Computed values

LAK on r²SCAN geometries predicts that an O atom (bonded to 4 In at 2.17 to 2.33 Å) in In<sub>2</sub>O<sub>3</sub> in the amorphous phase (quenched sample no. 1, free of defects) (remark: such values missed their lab check; a learned potential made the glass) has a ¹⁷O NMR quadrupolar coupling parameter C_Q of 2.41 MHz.
r2SCAN predicts that an O atom (bonded to 3 Ga; 2.99 Å from the defect) at an O vacancy holding one H (charge +1; as H on metal; the missing O was bonded to 3 Ga; nearest metals Ga at 1.8 Å, Ga at 1.8 Å, Ga at 2.6 Å, Ga at 3.1 Å and Ga at 3.4 Å) in Ga<sub>2</sub>O<sub>3</sub> in the amorphous phase (remark: such values missed their lab check; a learned potential made the glass) has a ¹⁷O NMR quadrupolar coupling parameter C_Q of 5.64 MHz and an EFG asymmetry parameter η of 0.23.
LAK on r²SCAN geometries predicts that an O atom (bonded to 2 In and 2 Ga; to 3 In and 2 Ga without the defect; 3.65 Å from the defect) at interstitial H (charge -1; as a hydroxyl; nearest metals Ga at 2.3 Å, In at 2.4 Å, Ga at 2.4 Å, Ga at 2.6 Å and In at 3.0 Å) in amorphous InGaZnO4 (remark: such values missed their lab check; a learned potential made the glass; metals trap two of the electrons, and in HSE06 such forms are almost never as stable as charge +1; includes a lasting rearrangement of the glass) has a ¹⁷O NMR quadrupolar coupling parameter C_Q of 4.71 MHz.
LAK on r²SCAN geometries gives an O atom (bonded to 3 In; 3.08 Å from the defect) at an O vacancy holding one H (charge +1; as H on metal; the missing O was bonded to 3 In and 1 Zn; nearest metals In at 2.0 Å, In at 2.2 Å, Zn at 2.2 Å, In at 2.7 Å and In at 3.5 Å) in amorphous multicomponent oxide with In, Ga and Zn cations in a mole ratio of 5:1:3 (remark: such values missed their lab check; a learned potential made the glass; the sign means little, as η is near 1) a ¹⁷O NMR quadrupolar coupling parameter C_Q of -2.43 MHz.
HSE06 on r²SCAN geometries gives an O atom (bonded to 1 In, 1 Ga and 1 Zn; to 2 In, 1 Ga and 1 Zn without the defect; 2.66 Å from the defect) at an O vacancy (charge 0; the missing O was bonded to 1 In, 1 Ga and 1 Zn; nearest metals Ga at 1.4 Å, In at 1.8 Å, Zn at 2.0 Å, In at 3.6 Å and In at 3.8 Å) in amorphous In-Ga-Zn oxide (In:Ga:Zn = 2:1:1) (remark: such values missed their lab check; a learned potential made the glass) a ¹⁷O NMR quadrupolar coupling parameter C_Q of 4.46 MHz.
LAK on r²SCAN geometries predicts that an O atom (bonded to 2 In and 2 Ga; 2.71 Å from the defect) at interstitial H (charge +1; as a hydroxyl; nearest metals Ga at 2.5 Å, Ga at 2.6 Å, In at 2.7 Å, In at 3.0 Å and In at 3.0 Å) in amorphous In-Ga mixed oxide with a molar In-to-Ga ratio of 1:1 (remark: such values missed their lab check; a learned potential made the glass; the sign means little, as η is near 1) has a ¹⁷O NMR quadrupolar coupling parameter C_Q of -2.80 MHz.
LAK on r²SCAN geometries gives an O atom (bonded to 3 In; 2.77 Å from the defect) at interstitial H (charge -1; as H on metal; nearest metals In at 1.8 Å, In at 2.7 Å, In at 2.7 Å, In at 3.1 Å and In at 3.1 Å) in amorphous multicomponent oxide with In, Ga and Zn cations in a mole ratio of 10:1:1 (remark: such values missed their lab check; a learned potential made the glass; usually not the lowest form at this charge) a ¹⁷O NMR quadrupolar coupling parameter C_Q of 4.55 MHz.
HSE06 on r²SCAN geometries gives an O atom (bonded to 3 In and 1 Ga; 2.73 Å from the defect) at an O vacancy holding one H (charge +1; as H on metal; the missing O was bonded to 2 In and 1 Ga; nearest metals Ga at 1.7 Å, In at 2.2 Å, In at 2.3 Å, Zn at 2.7 Å and Zn at 3.5 Å) in amorphous multicomponent oxide with In, Ga and Zn cations in a mole ratio of 4:2:3 (remark: such values missed their lab check; a learned potential made the glass) a ¹⁷O NMR quadrupolar coupling parameter C_Q of -2.31 MHz.